Simulation summary

Crystal & Space group & Functional & Remark & in-plane (ab) hole mobility at room temperature [cm²/(V s)] & c-axis hole mobility at room temperature [cm²/(V s)] & Average μh in the strain plane at room temperature [cm²/(V s)] & Component of the hole mobility tensor normal to the strained plane at room temperature [cm²/(V s)] & measured \\
\hline
ZnSnP₂ & P4̄m2 & PBEsol on HSE06 bands + spin-orbit coupling & doubtful & 241.6 & 231.8 & 241.6 & 231.8 & ZnSnP2 (chalcopyrite, I-42d): hole mobility = 55 cm²/(V s); ZnSnP2 (phase not stated): hole mobility = 55 cm²/(V s) (5e+16 carriers per cm³, p-type) \\